crystal, system, theory, remark, result
F-decorated V_O near the interface between the (100) face of orthorhombic Hf0.5Zr0.5O2 and amorphous SiO2, "in the amorphous SiO2, 5.7 Å away from interface 1", DFT-r2SCAN, one site in one model; not checked against measurements, "energy released on binding a free F atom, with the defect in charge state 0 both before and after 4.90 eV; binding energy (positive if bound) relative to a free F atom (Fermi level at the CBM of orthorhombic Hf0.5Zr0.5O2) 4.90 eV"
FeMn2(CO)14(s), "crystalline molecular solid, C2/m symmetry, primitive-cell Z = 2", r²SCAN+rVV10//rev-vdW-DF2, the same calculation in rev-vdW-DF2 missed its lab check on differences between like compounds; melting and decomposition are ignored, log₁₀(P_sat/Pa) at 25 °C -3.6; log₁₀(P_sat/Pa) at 75 °C -0.6; log₁₀(P_sat/Pa) at 125 °C 1.6; sublimation temperature T_sub at a vapour pressure of 1 mmHg 413 K
hydroxylated (-111)-oriented monoclinic HfO2 surface with 2.3 × 10¹⁴ terminal and 2.3 × 10¹⁴ bridging OH per cm², "gain peak (mostly the O-H stretch of OH bonded to Hf and Zr) in the infrared difference spectrum (after less before, reacting groups only, field normal to the surface, 20 cm-1 line width) of the step O-H* + ZrCl4 → O-ZrCl3* + HCl, in-plane cell area of 1.3 nm²", r²SCAN+rVV10, such values missed their lab check in r2SCAN+rVV10; the product may have lower forms, ν̃_harm 3779 cm⁻¹
amorphous In-Ga-Zn oxide (In:Ga:Zn = 1:4:1), "H atom (neighbours Ga at 1.80 Å (which has 4 O), In at 1.92 Å (4 O); nearest O at 2.46 and 2.50 Å) at interstitial H (charge -1; as H on metal; nearest metals Ga at 1.8 Å, In at 1.9 Å, Ga at 2.8 Å, Ga at 3.0 Å and Zn at 3.2 Å)", DFT-r2SCAN, "such values missed their lab check, which had only other elements; a learned potential made the glass; usually not the lowest form at this charge; the sign means little, as η is near 1", ²H QCC (C_Q) 0.033 MHz; quadrupolar asymmetry parameter ηQ 0.92
amorphous In-Zn oxide (In:Zn = 1:5), "Zn atom (bonded to 3 O and 1 H; to 4 O without the defect; 1.79 Å from the defect) at an O vacancy holding one H (charge +1; as H on metal; the missing O was bonded to 4 Zn; nearest metals Zn at 1.9 Å, Zn at 1.9 Å, Zn at 2.1 Å, Zn at 2.6 Å and Zn at 3.2 Å)", DFT-r2SCAN, such values missed their lab check; a learned potential made the glass, zinc-67 quadrupolar coupling C_Q -22.9 MHz; quadrupolar asymmetry parameter ηQ 0.37
SiH3CH3 adsorbed on Si-terminated TaSi2(10-12) precovered with 9.2 Cl per nm², 1.53 nm² cell, rev-vdW-DF2, the surface itself rearranges; the layer has a lower arrangement that the search missed; may include a further rebuilding of the surface; the layer is metastable, carbon–hydrogen bond length in the adsorbate 1.10 angstrom; carbon–silicon bond length in the adsorbate 1.88 angstrom; maximum Si–H bond distance in the adsorbate 1.50 angstrom
amorphous In-Ga mixed oxide with a molar In-to-Ga ratio of 1:1, "In atom (bonded to 5 O; 3.58 Å from the defect) at an O vacancy holding one H (charge +1; as H on metal; the missing O was bonded to 2 In and 1 Ga; nearest metals Ga at 1.7 Å, In at 2.2 Å, In at 2.3 Å, In at 3.6 Å and In at 3.7 Å)", DFT-r2SCAN, "not checked against measurements; a learned potential made the glass; without the cell's charged background, about 0.2 eV higher per unit of positive charge; with the core hole its sign may differ", "In 1s binding energy shift without final-state effects, relative to the In average in the defect-free film -0.13 eV; ΔEB(In 1s, initial state) with respect to the same site in the defect-free cell -0.01 eV"
tetragonal STO, "tungsten replacing titanium, charge +1, spin 1/2, about C1 symmetry, nucleus: O with 1 W at 1.94 Å, 1 Ti at 2.01 Å and 2 Sr at 2.72 to 2.74 Å, 1.94 Å from the atom with the most spin", DFT-HSE06, some of the distortion may be the host's own, ¹⁷O A-tensor eigenvalue of smallest magnitude -4.51 MHz; ¹⁷O HFC principal value Aii (second largest in magnitude) 5.96 MHz; ¹⁷O HFC principal value Aii (greatest in magnitude) 6.93 MHz; core-polarization contribution to the ¹⁷O isotropic hyperfine coupling constant 1.34 MHz
a bilayer of HfSSe (Se-Hf-S from the bottom) on GaSe with its upper layer shifted 1/6 of the cell's long diagonal from AbbA AcB stacking, "sites lettered from the bottom, anions in capitals, strained to a common lattice, AbbA BaC is at 1/3", r²SCAN+rVV10, not checked against measurements, sliding energy relative to the AbbA BaC registry 36.74 meV per unit cell; interlayer separation measured between the facing planes of atoms 3.586 angstrom; electrostatic potential difference (vacuum above minus vacuum below) -0.5 mV
rearranged configuration of a-SiO2 with surface OH after HF adsorption at 4.1 molecules/nm², surface area of 1.45 nm² per cell, r²SCAN+rVV10, "a rebuilt layer, which a real surface needn't reach; one patch of a glass that a learned potential made", "mean Bader charge before the modification, lifted surface O bonded to 1 H of the added atoms -1.68 e"
β-phase Si3N4(0001) at coverages of 6.0 NH2 nm⁻² and 6.0 NH nm⁻², "reaction Si-N-H* + TaCl5 → Si-N-TaCl4* + HCl (next cycle's ligand exchange; following N-H* + SiCl4 → N-SiCl3* + HCl and then N-SiCl3* + NH3 → N-SiCl2(NH2)* + HCl and then N-SiCl2(NH2)* + NH3 → N-SiCl(NH2)2* + HCl and then N-SiCl(NH2)2* + NH3 → N-Si(NH2)3* + HCl; the grafted Si is bonded to one NH of the surface), in-plane supercell area of 1.50 nm²", RPBE//r²SCAN+rVV10, r2SCAN+rVV10 missed its lab check on barriers; a higher saddle may lie on the way, E_act (adsorbed reactants → TS) 1.23 eV; ETS relative to the separated reactants 0.61 eV; barrier of the reverse reaction (largest minimum-to-saddle energy rise) 0.66 eV; maximum rise in energy from any state to a later one on the full reaction and desorption profile 1.23 eV
V_O in a-In-Al-Zn-O (In:Al:Zn = 3:1:2), "O environment 3In + 1Zn, 5-site mean, EF at the conduction band edge, with respect to ½O2", DFT-HSE06, "a learned potential made the glass; not checked against measurements; some of its traps are shallow in r2SCAN, and may ionise in a larger cell", energy of formation for charge state 0 3.34 eV